Calculated properties

YAgS2 (P3m1), (11-20) surface, 10.0 Å film by r2SCAN meta-GGA => γ_surf 0.67 J/m^2
RbHS (100) (Cmcm, no. 63), 4.9 Å film by HSE06 hybrid DFT => valence band maximum below the vacuum level 5.30 eV
Ga2S2Se (I41md, no. 109) by PET-OMat-S (machine-learned potential) => V/N 25.9 Å^3/atom
NaFeH3 (P63/mmc, no. 194) by PBEsol+SOC => calculated VBM–CBM gap 0.00 eV
Na2SrO2 (11-20) (P-3m1, no. 164), 9.4 Å film by r2SCAN+D3(BJ)-ATM => valence band maximum below the vacuum level 3.67 eV
chalcopyrite CuAlSe2 by TASK => average electron effective mass 0.19 mₑ
V4CrMn3 (110) (P4/mmm, no. 123), 8.0 Å film by GGA-PBEsol => workfunction 4.84 eV
MgRh2Ni (100) (I-4m2, no. 119), 7.5 Å film by OFR2 (remark: doubtful: it includes the strain energy of another functional's geometry) => γ_surf 1.92 J/m^2
Ni2In3Au5Ag2 (Imm2, no. 44) by r2SCAN meta-GGA => DOS within ~0.4 eV of E_F 0.421 states/eV per atom
Y5Co2Cu (Fmmm, no. 69), neutral Cu-on-Co antisite defect, 32-atom cell by HSE06 hybrid DFT => DOS within ~0.4 eV of E_F 0.801 states/eV per atom
IrPt2CuAl8 (C222, no. 21), neutral Al-on-Pt antisite defect (next to 8 Al and 2 Ir), 36-atom cell by HSE06 hybrid DFT => DOS within ~0.4 eV of E_F 0.336 states/eV per atom
SrCaMgPAs (Cmc21, no. 36) by DFT-LDA => calculated widest DOS gap near the Fermi level E_F 1.111 eV, calculated HOMO-LUMO energy gap ΔE_HL 1.111 eV
CdVO3 (100) (Pnma, no. 62), 14.3 Å film by HSE06 hybrid DFT => avg. NN distance r_NN 1.859 angstrom, geometric slab thickness excluding atomic radii 12.45 angstrom, minimum interatomic distance 1.654 angstrom
Cs2Ca2H2ClF3 (Fmmm, no. 69) by PET-MAD-S 1.6 (machine-learned potential) => V/N 21.2 Å^3/atom
LuBiO4 (010) (C2/c, no. 15), 16.4 Å film by r2SCAN+D4 => electron affinity 6.30 eV
KBr3 (R-3m, no. 166), Te substitutional on Br (2-fold site), 1 in 24 by r2SCAN meta-GGA => M_tot per cell 1 μB, highest spin magnetic moment among all atomic sites 0.512 μB
Cu3V2O8 (P21/c) by HSE06 hybrid DFT (remark: not the ground state) => calculated HOMO-LUMO energy gap ΔE_HL 2.585 eV, highest spin magnetic moment among all atomic sites 0.742 μB
Sc2MoO6 (P42/mnm, no. 136) by GGA-PBEsol => V/N 11.6 Å^3/atom
Hf3CoPt2Ge3 (Amm2) by GGA-PBEsol => DOS within ~0.4 eV of E_F 0.571 states/eV per atom, E_mix (ref. HfPtGe and HfCoGe, both P-62m) -6.503 meV per atom
Ta2TiO6 (P42/mnm, no. 136) by MACE-MPA-0 (machine-learned potential) => lowest zone-centre optic mode frequency (negative when imaginary) 61.61 cm⁻¹
Pt2In3 (P-3m1) by r2SCAN meta-GGA => DOS within ~0.2 eV of E_F 0.207 states/eV per atom
FePd2Zn, (110)-oriented film, about 8 Å thick, with In for the outermost Zn by HSE06 hybrid DFT => calculated VBM–CBM gap 0.00 eV
TaNi2S3 (P21/m), sheet, 1 layer by MS-PBEl => workfunction 5.28 eV
Al4NAs3 (C2), neutral Al vacancy (next to 4 As), 48-atom cell, from the pure elements by GGA-PBEsol => formation energy E_f 2.05 eV
AlGeP (P3m1), Sn substituting for Ge (next to 1 Al and 3 Ge), 1 in 8 by GGA-PBEsol => substitution energy 0.52 eV
NbIr7 (Fm-3m, no. 225), Ni substitutional on Ir (next to 12 Ir), 1 in 28 by HISS => DOS within ~0.4 eV of E_F 0.482 states/eV per atom
HfPtGe (P-62m), (10-10) surface, 17.4 Å film by r2SCAN meta-GGA => DOS within ~0.2 eV of E_F 0.484 states/eV per atom
La3SnSb2 (Immm, no. 71), neutral vacant Sn site, 30-atom cell by r2SCAN meta-GGA => DOS within ~0.4 eV of E_F 0.456 states/eV per atom
ZrPt6Ag (P4/mmm), neutral Pt-on-Ag antisite, 32-atom cell by MS2 => DOS within ~0.4 eV of E_F 0.804 states/eV per atom
AgRhSnS4 (Imma), neutral Rh vacancy, 28-atom cell, from the pure elements by DFT-LDA => formation energy E_f 4.42 eV
Ta2Ni3 (100) (P4/nmm, no. 129), 4.7 Å film by PET-OMat-S (machine-learned potential) => γ_surf 2.83 J/m^2
VSe (Cmcm, no. 63), Cu substitutional on vanadium, 1 in 16 by r2SCAN+rVV10 (remark: doubtful: the moment doesn't fit the electron count, so bands are partly filled on this k-mesh) => M_tot per cell 2.614 μB, highest spin magnetic moment among all atomic sites 2.492 μB